DFT results

Compound, System, Functional, Remark, Smallest bond length d(Cu–Cu) [angstrom], Length of the longest copper–copper bond [angstrom], r(Cu_surf–Cl_ads) [angstrom], r(Cu_surf–Sn_ads) [angstrom]
bare Cu(111), "surface Cu atom (bonded to 9 Cu, and to Cl and Sn of the adsorbate; level with the adsorbate-free surface's top heavy atom) beside reacted SnCl4 (split into Cl2Sn (on Cu) and 2 × Cl (on Cu)), coverage 1.14 per nm²", r2SCAN+rVV10, other products may be lower, 2.47, 2.55, 2.47, 2.75